Calculations on the reaction Sn-O + H2O → Sn-OH + H-O of one molecule with one Sn-O bond in vitreous SnO₂ (reaction product at one 1.93 Å bond chosen for a low-energy saddle point, where the attacked Sn had 5 O neighbours and the leaving O had 2 Sn, its other bond lying at 128° to this one) with r2SCAN+rVV10 (remark: a learned potential made the glass; other bonds change too; the attacked bond doesn't fully break) yield a distance from the attacked Sn to the leaving O of 2.08 Å, a distance from the attacked Sn to the molecule's O of 2.05 Å, a distance from the molecule's O to the transferred H of 3.36 Å and a distance from the leaving O to the transferred H of 0.98 Å.